Simulation summary

r2SCAN+rVV10 gives Pm-3m ThTe(111) on Fm-3m HfO2(111) a d$_{min}$ (film–substrate) of 2.31 Å and an interfacial dipole shift of 0.574 eV.

r2SCAN+rVV10 with HSE06 band edges gives Fm-3m Pd(110) on Pnma BaH2(100) (remark: this method failed a lab check: a barrier's change between two metals on one substrate) an n-type Schottky barrier height of 1.74 eV and a p-type Schottky barrier height of 2.14 eV.

HSE06 + spin-orbit coupling predicts that the junction between AlN and GaN on Al$_{0.6875}$Ga$_{0.3125}$N(0001) has a conduction band discontinuity ΔE$_{c}$ (positive if higher in the second layer) of -1.39 eV, a calculated band gap of the first layer of 5.46 eV and a calculated band gap of the second layer of 3.30 eV. When the interface of AlN with GaN is measured, the conduction band offset is 1.45 eV (in size, (0001) face, AlN on GaN(0001), photoemission).

r2SCAN+rVV10 gives FeSi (100) covered by ZrAl$_{3}$ (001) (remark: this method failed a lab check: work of separation) a work of separation (WoS) of 3.56 J m⁻².